{"compound": "Ca₂GeS₄", "space_group": "#4", "system": "sulfur-site arsenic (site 3 of 4), 1/16 substitution", "method": "r2SCAN", "energy of substitution [eV]": 2.39}
{"compound": "Si₃C", "space_group": "#187", "method": "PBEsol", "DOS within ~0.4 eV of E_F [states/eV per atom]": 0.204}
{"compound": "YTiIr₂Al", "space_group": "#119", "method": "SOGGA", "atomic volume [Å³/atom]": 17.9}
{"compound": "NbMoS₃Se", "space_group": "#8", "system": "selenium-site phosphorus (next to 3 Mo), 1/6 substitution", "method": "HSE06+D3(BJ)", "DOS within ~0.4 eV of E_F [states/eV per atom]": 0.239, "spin polarization ratio near the Fermi energy [%]": 25.21, "total spin moment m_s of the cell [μB]": 1.069, "maximum local spin moment [μB]": 0.274}